{"formula": "ordered InP0.375Sb0.625", "sg": "Cm", "case": "Cm ordered phase, 46% dissimilar pairs", "xc": "MS-B86bl", "remark": "doubtful: it includes the strain energy of another functional's geometry", "configurational energy relative to the ordered Cm structure containing 54% unlike pairs [meV/atom]": 13.03}